PBEsol on HSE06 geometries run on alpha-quartz SiO2 in P3221, trigonal, silicon-site boron, charge +1, spin 1, about C2 symmetry, nucleus: B with 4 O at 1.41 to 1.47 Å, part of the defect, 1.47 Å from the atom with the most spin (remark: a lower, rearranged state exists; HSE06, which gave the structure, may spread the hole too far) finished: ¹¹B isotropic HFCC = -12.1 MHz, dipolar hyperfine coupling T of ¹¹B (A∥ = a_iso + 2T) = 0.94 MHz, C_Q(¹¹B) = -0.58 MHz, Voronoi spin population of the atom = -0.020 electrons
r2SCAN+rVV10 run on adsorbate-free (111) surface of CoSi2 whose outermost trilayer is Si-Co-Si, reaction MoO2Cl2 → MoOCl2* + O*, slab cell with a surface area of 1.10 nm² (remark: other bonds change too) finished: d_TS(Mo–O) of the bond cleaved in the reaction = 2.46 Å, lower bound on the magnitude of the imaginary vibrational frequency at the transition state = 200 1/cm
LAK on r2SCAN geometries run on amorphous InGaZnO4 of low density (5.24 g/cm³), O atom (neighbours Ga at 1.86 Å (which has 4 O), Ga at 2.02 Å (5 O), In at 2.24 Å (6 O), In at 2.37 Å (5 O); 3.37 Å from the defect) at an O vacancy (charge 0; the missing O was bonded to 2 Ga and 1 Zn; nearest metals Zn at 1.5 Å, Ga at 1.5 Å, Ga at 2.6 Å, In at 3.3 Å and In at 3.8 Å) (remark: such values missed their lab check; a learned potential made the glass; includes a lasting rearrangement of the glass) finished: oxygen-17 quadrupolar coupling C_Q = -2.36 MHz, quadrupole asymmetry parameter η = 0.66
HSE06 + transition-state theory with a kT/h prefactor run on regular Si-O bond near the interface of HfO2/SiO2 on Si0.75Ge0.25(001) strained to Si, 0.5 Å into the amorphous SiO2 from interface 1, the upper (001) face of Si0.75Ge0.25 against SiO2, total charge 0, reaction: Si-O + NH3 → Si-NH2 + H-O (remark: one path at one site in one model; may include a change elsewhere in the stack; not checked against measurements) finished: log10 of the forward rate constant (s⁻¹) from the ZPE-corrected barrier at 125 °C = -24.4, log10 of the forward rate constant (s⁻¹) from the ZPE-corrected barrier at 400 °C = -8.9
r2SCAN with semicore states run on amorphous In-Ga-Zn-O (In:Ga:Zn = 1:2:1), O atom (bonded to 1 In, 1 Ga and 2 Zn at 1.86 to 2.49 Å), pristine structure from quench run 1 (remark: such values missed their lab check; a learned potential made the glass) finished: oxygen-17 quadrupolar coupling C_Q = -4.14 MHz
transition-state theory on r2SCAN+rVV10 run on amorphous phase of Hf2Si2O5N2, reaction Si-N + H2O → Si-OH + H-N of one molecule with one Si-N bond, cleavage of one typical 1.69 Å bond between the attacked Si (bonded to 2 O, 2 N) and N (bonded to 3 Si, at 120° and 151° to the cleaved bond) (remark: not checked against measurements; a learned potential made the glass; other bonds change too; may be several orders of magnitude too high; the search is unsure in glasses with a metal; includes the molecule's move from another atom, where it may react more easily; the attacked bond doesn't fully break; no tunnelling or back reaction) finished: log10 rate coefficient (s⁻¹, molecule already at the bond, 25 °C) = -37.5
RPBE on rescaled r2SCAN geometries run on Mo in Im-3m, cubic, free-standing (110) nanofilm (thickness 0.67 nm), thickness: 3 atomic layers, adsorbate: H (ordered, top side only), coverage: 7.1 atoms/nm² finished: N(E_F) per atom of the conductor = 1.03 states/(eV atom)
LAK ΔSCF on r2SCAN geometries run on TiN(001)/a-ZrO2/TiN(001) (+5.2 O/nm²), O atom (bonded to 1 Ti at 1.77 Å and 1 Zr at 2.01 Å with an angle of 137°; 2.0 Å into the amorphous ZrO2 from the electrode's outer plane) in a stack (remark: atoms' shifts narrowly missed their lab check; one small model of the interface; the shift's zero is unsure by a few tenths of an eV) finished: O 1s BE shift (reference: mean peak position in amorphous ZrO2, 3–5.5 Å from the metal) = -0.25 eV
transition-state theory on r2SCAN+rVV10 run on bare Ru(0001) slab, reaction Ru(tmm)(CO)3 → C7H5O3Ru* + H* (by C-H scission; Ru(tmm)(CO)3 = tricarbonyl(trimethylenemethane)ruthenium) at a full inhibitor layer of thiophene (bound by thiophene → C4H4S*; 2.5 per nm²), less one molecule per cell,, 1.57 nm² periodic slab, gas held at 10 Pa (remark: not checked against measurements; from a constrained structure, not a true saddle; the rate leaves out the wait in a deeper state, so may be far too fast; the top may be a constrained point on the way into the layer; with estimated vibrations) finished: log10 of the net rate per site in s⁻¹ at 150 °C, ignoring competing reactions = 4.2, log10 of the net rate per site in s⁻¹ at 250 °C, ignoring competing reactions = 4.1, log10 of the net rate per site in s⁻¹ at 350 °C, ignoring competing reactions = 3.8
r2SCAN+rVV10 run on 4-atom Ir cluster on CH3-terminated Si(111), with one CH3 per top-layer Si atom, no reaction with the surface (remark: this method missed its lab check) finished: energy of the heaped or upright form less the flat-lying form = -0.43 eV
LAK on r2SCAN geometries run on amorphous InGaO_x (In/Ga = 2/1), O atom (bonded to 3 In at 2.06 to 2.23 Å), pristine structure from quench run 1 (remark: such values missed their lab check; a learned potential made the glass) finished: oxygen-17 quadrupolar coupling C_Q = -2.75 MHz
r2SCAN+rVV10 run on aminated monoclinic HfO2(001), with 3.8 bridging NH2 and 3.8 bridging OH per nm², reaction N-H* + MoO2Cl2 → N-MoO2Cl* + HCl (first ligand exchange), lateral cell area of 1.06 nm² (remark: not checked against measurements) finished: energy of adsorption before reaction, with negative values for bound states = -1.92 eV, reaction energy with both reactants and products at infinite separation = 0.18 eV, overall reaction energy at the best site found, separated reactants to separated products = -0.62 eV, product-complex energy relative to the separated reactants (products adsorbed, not yet desorbed) = -0.44 eV, desorption energy of the volatile product = 0.63 eV
HSE06-D3//r2SCAN+rVV10 run on NH3 adsorbed on amorphous Si3N4 with 4.3 NH2 and 4.3 NH per nm², coverage 0.86 per nm², intact (remark: not checked against measurements; one small patch, and a learned potential made the glass; the surface is metastable, as it has a lower form) finished: E_ads (negative for stable adsorption) = -0.57 eV